According to HSE06, tetragonal GdAgO (P4/nmm, #129) has a V/N of 19 Å³/atom.
According to SevenNet-l3i5 (machine-learned potential), Ti2RhPtGa2 (P-6m2) has an arithmetic mean of the Voigt and Reuss shear moduli of 23.65 GPa, an E_Hill of 67.82 GPa, a c11 of 237.4 GPa, a c12 of 192.7 GPa, a c13 of 124.8 GPa and a c33 of 207.0 GPa.